NaAcSeTe in R3m, rhombohedral by BEEF-vdW (remark: without LO-TO splitting) -> highest-frequency Γ mode without LO–TO splitting 144 1/cm
CdZn$_2$HgSeTe$_3$ in Cm, monoclinic, (001) biaxial strain, ε = +2% by GGA-PBEsol (remark: without LO-TO splitting) -> highest-frequency Γ mode without LO–TO splitting 179 1/cm
MgCd3Te4 in Amm2 by GGA-PBEsol (remark: without LO-TO splitting) -> highest-frequency Γ mode without LO–TO splitting 250 1/cm
Hf$_2$N$_2$S in P6$_3$/mmc, hexagonal by PET-OMAD-S (machine-learned potential) (remark: without LO-TO splitting) -> highest-frequency Γ mode without LO–TO splitting 618 1/cm